Calculated properties

Q: What does r²SCAN give for an O atom (bonded to 1 In, 1 Ga and 1 Zn; 3.79 Å from the defect) at an O vacancy with one H 3.4 Å away (charge -1; as H on metal; the missing O was bonded to 2 In, 1 Ga and 1 Zn; the metals nearest to the vacant site are In at 1.5 Å, In at 1.8 Å, In at 2.6 Å, In at 2.8 Å and Ga at 3.4 Å) in amorphous mixed oxide of indium, gallium and zinc in the atomic proportions 2:3:1 (remark: not checked against measurements; a learned potential made the glass; metals trap two of the electrons, and in HSE06 such forms are almost never as stable as charge +1; without the cell's charged background, about 0.2 eV higher per unit of positive charge; with the core hole its sign may differ)?
A: The O 1s binding energy shift in the initial-state approximation, relative to the O mean in the pristine film is -0.98 eV and the O 1s binding energy shift in the initial-state approximation, relative to the same atom without the defect is 0.05 eV.

Q: What does r2SCAN on r2SCAN+rVV10 geometries give for intact adsorbed GaCl3 on hydroxylated m-HfO₂(1̄11) with terminal and bridging OH coverages of 2.3 and 2.3 nm⁻² (areal coverage of 0.76 per square nanometer)?
A: The change in the vacuum energy level from the adsorbate-free to the adsorbate-covered surface is 0.61 eV.

Q: What does DD-PBE0 give for Cl on O's site in amorphous In-Ga oxide (In:Ga = 1:2) (mean over sites) (remark: a learned potential made the glass; not checked against measurements; a lower hop is often missed; one hop doesn't show how mobile it is)?
A: The lowest single-jump migration energy of Cl (charge +1) is 2.00 eV.

Task: estimate the HSE06+D3(BJ)//r2SCAN+rVV10 result for a 4-atom rhenium cluster adsorbed on the α-cristobalite SiO₂(101) surface bearing 2.4 trimethylsiloxy and 2.4 OH groups per nm² (minimum-energy configuration found, non-reacted with the surface) (remark: the same calculation in r2SCAN+rVV10 missed its lab check; an atom lies within the surface; may include a change of the surface itself; rests on an intact structure that is metastable against reacting with the surface).
Answer: cluster binding energy per atom vs. separated adatoms on the surface (positive = bound) 2.56 eV

Task: estimate the harmonic transition-state theory on r2SCAN+rVV10//rev-vdW-DF2 result for Rh(cyclo-CCHCHCHCH)(CH₂CHCHCH₂)* → Rh(CH₂CHCHCH₂)* + cyclo-CCHCHCHCH* on Rh(100) (remark: the same calculation in rev-vdW-DF2 missed its lab check on barriers).
Answer: log10 of the backward rate constant in site⁻¹ s⁻¹ at 300 °C and unit coverages 11.9

Q: What does optB86b-vdW on r2SCAN geometries give for vacancy-assisted In migration in MoP [No. 187] (on the P sublattice, in a pair with one P vacancy) (remark: the same calculation in r2SCAN missed its lab check)?
A: The activation energy for diffusion with a frozen-in vacancy concentration is 1.85 eV.

Q: What does rev-vdW-DF2 give for the reaction Ni(Cp)* → Ni(cyclo[CCHCHCHCH])* + H* on Al-terminated Ni2Al3(10-11) (remark: this method missed its lab check)?
A: The barrier height from the adsorbed reactant to the transition state is 1.57 eV.

Task: estimate the transition-state theory on HSE06-D3(BJ)//r2SCAN+rVV10 result for the etch step (*N)2(*NH)SiH + HCl(g) → (*N)(*NH)SiHCl + *NH (HCl breaking the Si-N back bond (to *N)) on β-Si₃N₄(0001) with 6.0 NH and 6.0 Si-H per nm² (supercell cross-section 1.50 nm²) (remark: r2SCAN+rVV10 missed its lab check on barriers).
Answer: log10 of the rate of passage through the TS in s⁻¹ per free site from the gas-phase reactant at 1 Torr and 25 °C -14.7, log10 of the rate of passage through the TS in s⁻¹ per free site from the gas-phase reactant at 1 Torr and 250 °C -7.3, log10 of the rate of passage through the TS in s⁻¹ per free site from the gas-phase reactant at 1 Torr and 600 °C -3.4, base-10 logarithm of the first-order rate constant in s⁻¹ for reaction of the adsorbed reactant at 25 °C -10.5, base-10 logarithm of the first-order rate constant in s⁻¹ for reaction of the adsorbed reactant at 250 °C -0.9 and base-10 logarithm of the first-order rate constant in s⁻¹ for reaction of the adsorbed reactant at 600 °C 4.2

Task: estimate the RPBE//rev-vdW-DF2 result for loss of one F atom from adsorbed AlF₂ to the surface, forming AlF* and F*, on Al-terminated NiAl(100) (remark: this method puts whole depositions too far uphill).
Answer: ΔE_rxn (species adsorbed separately) -0.51 eV

Q: What does r²SCAN give for Mo₅Si₃ [No. 140] (W₅Si₃-type, uniaxial tension along [100], other stress components relaxed)?
A: The tensile stress (true) at 1% extension is 3.49 GPa, the tensile stress (true) at 2.5% extension is 8.12 GPa, the tensile stress (true) at 5% extension is 14.3 GPa, the tensile stress (true) at 7.5% extension is 18.8 GPa, the tensile stress (true) at 10% extension is 21.9 GPa and the tensile stress (true) at 12.5% extension is 23.6 GPa.

Q: What does RPBE//rev-vdW-DF2 give for Ir(cyclo[C(CH₂CH₂)CHCHCHCH])(chd)* → Ir(chd)* + cyclo[C(CH₂CH₂)CHCHCHCH]* on Ir(100) (chd: 1,3-cyclohexadiene) (remark: an adsorbate's ring lies on the surface, and has nearly left its metal)?
A: The barrier height from the adsorbed reactant to the transition state is 0.91 eV.

Q: What does r2SCAN ΔSCF on r2SCAN+rVV10 geometries give for a Ga atom (in C2H6Ga; bonded to 2 C, and to 2 O of the surface) of the adsorbed product of the step O-H* + GaMe3 → O-GaMe2* + CH4 on (2×1)-reconstructed Ge(100) surface with one Ge–OH and one Ge–H per dimer, all Ge–OH on the same side of the row (areal coverage of 0.78 per square nanometer) (remark: not checked against measurements; the product may have lower forms)?
A: The chemical shift of the Ga 2p3/2 binding energy referenced to Ga bonded to 3 C in trimethylgallium (TMG) vapor is -1.60 eV, the ground-state (initial-state) contribution to the Ga 2p3/2 binding-energy shift relative to Ga bonded to 3 C in gaseous GaMe3 is -0.23 eV and the ΔEFS, final-state Ga 2p3/2 shift relative to Ga with 3 C neighbors in free Ga(CH3)3 is -1.37 eV.

Q: What does ωB97X-D3(BJ) give for the product complex of the gas-phase protolysis YCp3 + HI → YCp2I + CpH (calculated as a singlet)?
A: The H–C separation for the bond created by the reaction is 1.11 Å and the Mayer bond order of the new H–C bond made by the reaction is 0.90.

Q: What does r2SCAN with HSE06 band edges give for Rh on B's site in zinc-blende BP [F-43m] (with the pure elements as reservoirs) (remark: not checked against measurements)?
A: The defect formation energy at mid-gap is 2.97 eV and the thermodynamically stable charge state at EF = E_VBM + Eg/2 is 1 e.

Q: What does G0W0@ωB97X-D3(BJ)//ωB97X-D3(BJ) give for gaseous GaMe3(PMe3) (name: trimethyl(trimethylphosphine)gallium) (remark: not checked against measurements)?
A: The EB of occupied level 14 (numbered from the HOMO, degenerate levels grouped) is 23.8 eV and the EB of occupied level 15 (numbered from the HOMO, degenerate levels grouped) is 25.0 eV.

Task: estimate the DD-RSH-CAM result for Au on Sb's site in rhombohedral Sb2Te3 [R-3m] (remark: this charge state isn't settled).
Answer: r_min(Au–Te), charge state q = -2 2.68 Å and Au displacement from the ideal lattice site, charge state -2 1.23 Å

Task: estimate the transition-state theory on RPBE with r2SCAN+rVV10's prefactor result for a single Nb atom adsorbed on Al(111) (remark: the same calculation in r2SCAN+rVV10 missed its lab check on barriers; functionals disagree on its spin).
Answer: jump rate per path along the easiest diffusion direction at 25 °C 9.6e+09 s⁻¹, jump rate per path along the easiest diffusion direction at 100 °C 2.9e+10 s⁻¹ and jump rate per path along the easiest diffusion direction at 250 °C 1.1e+11 s⁻¹

Task: estimate the r2SCAN on HSE06 geometries result for Al-site Ga complexed with an Al vacancy in theta-Al₂O₃ (charge -2, spin 1/2, on the Al site with 4 O at a mean 1.77 Å and the Al site with 4 O at a mean 1.77 Å, about C1 symmetry, nucleus: O with 4 Al at 1.80 to 2.07 Å, 2.62 Å from the atom with the most spin) (remark: in a test radical the isotropic part was over 25% off the all-electron value).
Answer: isotropic hyperfine parameter a for ¹⁷O -8.10 MHz and anisotropic part b of the ¹⁷O hyperfine interaction (A∥ = a_iso + 2b) -6.72 MHz

Q: What does r2SCAN+rVV10 give for the SnSSe-on-SnSe₂ bilayer, AbC AbC stacked, with the SnSSe layer ordered S-Sn-Se upward (stacking listed bottom to top, anions in uppercase, layers strained to a common in-plane lattice constant) (remark: not checked against measurements)?
A: The van der Waals gap (distance between facing atomic planes) is 3.045 Å, the electrostatic potential difference (vacuum above minus vacuum below) is 210.9 mV, the interlayer shear mode (SM) frequency for rigid layers is 17.5 cm⁻¹, the interlayer breathing frequency ωLB in the rigid-layer model is 26.9 cm⁻¹ and the electron transfer from the bottom layer to the top layer is 3.00 ×10¹² cm⁻².

Q: What does HSE06 ΔSCF on r2SCAN+rVV10 geometries give for a Xe atom (no bond to the surface) of reacted XeF2 (split into Xe (with no bond to the surface) and 2 × F (on La)) on hydroxylated (0001) surface of hexagonal La₂O₃ with 10.0 OH groups per nm² (areal coverage of 0.83 per square nanometer) (remark: not checked against measurements; one of several forms of this termination; the surface is metastable, as it has a lower form; other products may be lower; a little less sure, as it converged slowly)?
A: The Xe 3d5/2 CLS relative to Xe coordinated to 2 F in an isolated XeF₂ molecule is -5.19 eV.

Task: estimate the r²SCAN result for an O atom (bonded to 1 In and 2 Ga; 2.97 Å from the defect) at an O vacancy holding one H (charge -1; as H on metal; the missing O was bonded to 3 Ga; nearest metals Ga at 1.4 Å, Ga at 1.9 Å, Ga at 2.0 Å, Ga at 3.2 Å and Ga at 3.5 Å) in indium gallium oxide (amorphous, 1 In per 5 Ga) (remark: not checked against measurements; a learned potential made the glass; metals trap two of the electrons, and in HSE06 such forms are almost never as stable as charge +1; without the cell's charged background, about 0.2 eV higher per unit of positive charge; with the core hole its sign may differ).
Answer: O 1s binding energy shift in the initial-state approximation, relative to the O mean in the pristine film -0.12 eV and O 1s binding energy shift in the initial-state approximation, relative to the same atom without the defect 0.00 eV

Task: estimate the RPBE ΔSCF on r2SCAN+rVV10 geometries result for a C atom (bonded to 2 H, N and C; one of 6 alike) of intact adsorbed Ta(NtBu)(NEt2)3 on clean NiSi(010) surface (indexed in Pnma with b as the shortest axis) (areal coverage of 0.44 per square nanometer) (remark: not checked against measurements; the thin slab distorts; the surface is metastable, as it has a lower form).
Answer: core-level C 1s binding-energy shift (relative to C bonded to 2 H, N and C in gaseous Ta(NtBu)(NEt2)3, a mean over 6 such atoms, after adding the adsorbate-free surface's work function) 0.09 eV

Task: estimate the r2SCAN ΔSCF on HSE06 geometries result for an N atom (bonded to 1 H at 1.01 Å and 3 Ga at 1.95 Å; bonded to the added H; 6.3 Å into the Al0.25Ga0.75N from the interface at the Ga face (0001) of GaN) at interstitial H (charge +1; 5.3 Å into the Al0.25Ga0.75N from the interface at the Ga face (0001) of GaN) in a stack of coherent epitaxial film of Al₀.₂₅Ga₀.₇₅N on the (0001) surface of GaN (remark: atoms' shifts narrowly missed their lab check; one small model of the interface; the alloy is an ordered stand-in).
Answer: N 1s core-level shift relative to the same atom in the defect-free structure 1.27 eV

Q: What does PBEsol at r2SCAN's lattice give for O-site C complexed with O-site N in m-ZrO₂ (charge state +2, 3-fold coordinated O site, C1 symmetry)?
A: The carbon–nitrogen bond distance in the defect center is 1.237 Å.

Q: What does PBEsol on r2SCAN+rVV10 geometries give for a shorted capacitor of wurtzite Al0.67Sc0.33N (0001) between Mo(110) electrodes (8 cation planes thick, ordered alloy with zigzag chains of the rarer cation, bcc Mo strained to fit the film, abrupt single-domain model, with Pt in place of the metal of the electrode's first plane at its top interface, polarized toward the top interface) (remark: not checked against measurements; an electrode reconstructed)?
A: The shift of the top interface's electron barrier from the unmodified interface's is 0.18 eV.

Q: What does PBEsol on HSE06 geometries give for Ga-site vanadium in zinc blende GaAs [No. 216] (charge -1, spin 3/2, about C3v symmetry, nucleus: Ga with 4 As at 2.44 to 2.47 Å, 3.98 Å from the atom with the most spin, mean of 6 alike) (remark: the isotropic part lacks core polarization)?
A: The A_iso(⁶⁹Ga) is 48.7 MHz and the axial hyperfine coupling constant b of ⁶⁹Ga (with A∥ = a + 2b) is 0.54 MHz.

Task: estimate the HSE06 result for a substitutional As impurity complexed with a substitutional Se impurity in Si-I (charge 0, spin 1/2, about C3v symmetry, nucleus: Si with 4 Si at 2.34 to 2.36 Å, 5.8 Å from the atom with the most spin, mean of 3 alike) (remark: probably depends on the cell's size; the isotropic part lacks core polarization).
Answer: isotropic hyperfine constant a(²⁹Si) -18.1 MHz and axial component b of the ²⁹Si hyperfine tensor (A∥ = a + 2b) -0.39 MHz

Q: What does r²SCAN give for AlP [No. 216] (under uniaxial tension along [111], all other stress components relaxed) (remark: this method missed its lab check)?
A: The ideal tensile strength σ_ideal at the first Cauchy stress maximum is 18.3 GPa and the ideal strength to Young's modulus ratio is 0.113.

Q: What does optB88-vdW//rev-vdW-DF2 give for RuCl adsorbed on Ru/Si-terminated CsCl-type RuSi(110) precovered with 14.4 Si per nm² (0.97 nm² cell) (remark: the same calculation in rev-vdW-DF2 missed its lab check on clean surfaces; an adsorbed state may be short-lived)?
A: The formation energy with Ru(s), HCl(g) and H₂(g) as reference states is -1.37 eV and the ΔE_ads relative to the clean surface (positive = weaker adsorption) is -1.52 eV.

Q: What does r2SCAN on r2SCAN+rVV10 geometries give for a Cl atom (in Cl4Si2; bonded to Si; one of 2 alike) of reacted Si2Cl6 (split into Cl4Si2 (on Al and N) and 2 × Cl (on Al)) on pristine AlN (101̄0) facet (areal coverage of 1.08 per square nanometer) (remark: other products may be lower)?
A: The Bader charge on Cl in the ground state is -0.72 e, the final-state partial charge on Cl from Bader analysis, including the charge of the core hole is 0.02 e, the Bader electrons gained by the adsorbate upon core-hole creation (overestimates the charge transfer) is 0.23 and the difference between the highest and lowest initial-state Cl 2p3/2 shifts of like atoms is 0.17 eV.

Q: What does PBEsol ΔSCF on r2SCAN geometries give for a Si atom (bonded to 3 O at 1.63 to 1.66 Å and 1 Si at 2.51 Å; 1.4 Å from the defect's centre; 4.8 Å into the amorphous SiO2 from the electrode's outer plane) at an O vacancy (3.8 Å into the amorphous SiO2 from the electrode's outer plane) in a stack of amorphous SiO₂ sandwiched between Ru(0001) electrodes with 1.1 additional O atoms/nm² (remark: atoms' shifts narrowly missed their lab check; one small model of the interface; the frozen core made Si's shifts 12% too large in test molecules)?
A: The Si 2p core-level shift relative to the same atom in the defect-free structure is -0.86 eV, the Si 2p ΔBE, initial-state part (with defect minus without, same atom) is -0.15 eV and the contribution of final-state screening to the silicon 2p XPS shift compared with the same atom without the defect is -0.71 eV.

Task: estimate the r2SCAN on HSE06 geometries result for O-site N complexed with an O vacancy in periclase (MgO) (q = +2, S = 1/2, approximately C2 symmetry).
Answer: combined contribution of all magnesium atoms to the net spin magnetisation 0.04 electrons, combined contribution of all nitrogen atoms to the net spin magnetisation 0.78 electrons and combined contribution of all oxygen atoms to the net spin magnetisation 0.18 electrons